Simulation summary

Cu2InAlS2Se2 (C2, No. 5), (100)-oriented surface, t_film = 11.0 Å; r2SCAN; computed band gap 1.17 eV
NaAg2Cl3 (I4/mmm, No. 139); r2SCAN; computed band gap 1.90 eV
BaMg3 (Fm-3m, No. 225), (110)-oriented surface, t_film = 5.5 Å; r2SCAN; computed band gap 0.00 eV
ZrSn2PtSe8 (C2, No. 5), isolated sheet, layer count 1; r2SCAN; computed band gap 1.01 eV
Si2Sb2TeS5 (P1, No. 1); HSE06+D3(BJ); computed band gap 1.37 eV
PuRu (Pm-3m, No. 221), (110)-oriented surface, t_film = 9.4 Å; LDA (remark: doubtful); computed band gap 0.00 eV
IrCo3Te8 (C2/m, No. 12), isolated sheet, layer count 1; PBEsol+DMFT; computed band gap 0.00 eV
SrIn2Bi, (100) film, about 10 Å thick (on the ordered crystal's own axes); HSE06; computed band gap 0.00 eV